Simulation summary

Task: estimate the r²SCAN result for Sr2Cu2ZrS5 (space group C2/m).
Answer: G-modulus 34 GPa and modulus of elasticity 87 GPa

Q: What does r²SCAN+rVV10 give for Pd2SbPo (space group P-6m2)?
A: The median-to-maximum ratio of the plasma frequencies along the three principal axes is 1, the flat-surface solar absorptance is 27 %, the luminous transmittance in daylight (10 nm film) is 29 %, the LSPR quality factor −ε′/ε″ (λ = 633 nm) is 0.95, the reflectivity at 633 nm is 72 % and the ΔR between polarizations at 633 nm is 6 points.

Task: estimate the r²SCAN result for KV3O7 (space group C2/m) (remark: without LO-TO splitting).
Answer: highest optical phonon frequency at Γ 1030 1/cm

Task: estimate the Boltzmann equation in r²SCAN+U, with Pb's mass set to 51 result for tetragonal PbVO3 (temperature: 300, mass of: Pb, mass: 51.0) (remark: without scattering by spins).
Answer: average lattice thermal conductivity at 300 K (BTE, r2SCAN+U) with the atomic mass of one element changed 12.47 W/(m K), maximum directional κ_lat at T = 300 K from the phonon BTE with r²SCAN+U force constants and an artificial mass for one element 15.18 W/(m K), smallest principal value of the lattice thermal conductivity tensor at 300 K from the Boltzmann transport equation with r²SCAN+U and a modified mass for one element 7.04 W/(m K), lattice thermal conductivity anisotropy ratio κ_max/κ_min at 300 K (BTE, r2SCAN+U, one element's mass changed) 2.16, average isotopically pure lattice thermal conductivity at 300 K (BTE, r2SCAN+U, atomic mass of one element modified) 12.48 W/(m K) and r²SCAN+U phonon BTE thermal conductivity in the a direction at 300 K with a modified mass for one atomic species 15.18 W/(m K)

Task: estimate the r²SCANh result for Mg2Si2As3P (space group C2).
Answer: electronic dielectric constant 8.04, lowest zone-center optical phonon frequency 95 1/cm and maximum zone-center phonon frequency with LO-TO splitting 485 1/cm

Q: What does r²SCAN give for tantalum (Ta) (space group Im-3m) (NM calculation)?
A: The E_form is 0.00 eV per atom.

Task: estimate the r²SCAN result for Sr3Hf2O7 (space group Ccce).
Answer: E_form -3.53 eV per atom

Q: What does r²SCAN give for gadolinium indate (GdInO3) (space group Pnma)?
A: The bulk modulus B_0 is 165 GPa.

Task: estimate the r²SCAN result for a (3-2-12)-oriented Sr6YGa(BO3)6 surface (space group R-3).
Answer: surface energy 0.93 J/m²

Task: estimate the anisotropic Eliashberg theory in r²SCAN result for Ba2Nb5O9 (space group P4/mmm).
Answer: anisotropic Eliashberg Tc with the r2SCAN functional (incl. SOC correction, if any) 1.7 K

Task: estimate the Boltzmann equation in r²SCAN+U result for Zn2Ni3O8 (space group C2/m).
Answer: relative contribution of phonon coherences to the lattice thermal conductivity at 300 K (BTE, r2SCAN+U) 1.75 %, r2SCAN+U Boltzmann-transport phonon thermal conductivity anisotropy factor (highest/lowest direction) at T = 300 K 1.75, smallest principal value of the lattice thermal conductivity tensor at 300 K from the Boltzmann transport equation with r²SCAN+U 12.72 W/(m K), mean fractional linewidth ⟨Γ/ω⟩ at T = 300 K from the r2SCAN+U phonon Boltzmann equation 1.10 % and r2SCAN+U BTE lattice thermal conductivity κ_lat at 300 K, averaged over x, y and z 17.47 W/(m K)

Q: What does derived from Eliashberg theory (on r²SCAN's linear response, with PBEsol's spin-orbit correction) give for CaTa2Al4 (space group I4/mmm) (spin-orbit: if heavy)?
A: The pair-breaking current density in the absence of defects is 0.85 MA/cm².

Q: What does DD-r²SCANH give for PrZnSbO (space group P4/nmm) (remark: 4f levels left out)?
A: The calculated E_gap is 0.83 eV.

Task: estimate the r²SCAN+rVV10 result for the (20-1) surface of Bi3SbTe2 (space group C2/c).
Answer: surface energy 0.37 J/m²

Task: estimate the r²SCAN result for Li2Ni2N (space group P4/mmm).
Answer: bulk modulus B_0 115 GPa

Task: estimate the strained cells' levels (r²SCAN, without spin-orbit coupling) result for MgZnS2 (space group P-4m2).
Answer: electron deformation potential 4.3 eV

Q: What does Boltzmann equation in r²SCAN+rVV10 give for In2Te (space group P-3m1)?
A: The mean fractional phonon linewidth ⟨Γ/ω⟩ at T = 300 K from vdW-corrected r²SCAN is 6.5 %.

Task: estimate the MPB, on r²SCAN with the gap of HSE06 result for strontium zinc tantalate (Sr3ZnTa2O9) (space group P-3m1).
Answer: short-wavelength limit of anomalous group-velocity dispersion in a waveguide 590 nm

Q: What does Boltzmann equation in r²SCAN+D4 give for Ge5Te6 (space group R-3m)?
A: The relative coherence contribution to the lattice thermal conductivity at 300 K (BTE, r2SCAN) is 16.69 % and the mean fractional phonon linewidth ⟨Γ/ω⟩ at T = 300 K from vdW-corrected r²SCAN is 2.7 %.

Q: What does r²SCAN give for the (311) surface of ZrCu4Ag (space group F-43m)?
A: The surface energy is 1.83 J/m².

Task: estimate the r²SCAN result for BeTe (space group Fm-3m).
Answer: E_form 0.12 eV per atom

Task: estimate the r²SCAN result for the (130) surface of BaSbO2Cl (space group Cmcm).
Answer: ionization energy 4.95 eV

Task: estimate the r²SCAN result for NiCu2Zn (space group P4/mmm).
Answer: crystallographic density D_x 9.06 g/cm3, decomposition energy ΔE_d (compound minus competing phases) 6 meV/atom, cohesive energy of the solid 3.60 eV per atom and density of states at the Fermi level 0.25 per eV per atom

Q: What does a photodiode's simulation (drift-diffusion, with HSE06's gap and AMSET on r²SCAN's bands) give for Li8SiO6 (space group P63cm)?
A: The product of 3 dB bandwidth and QE is 0.00 GHz and the QE at 193 nm is 0.00 %.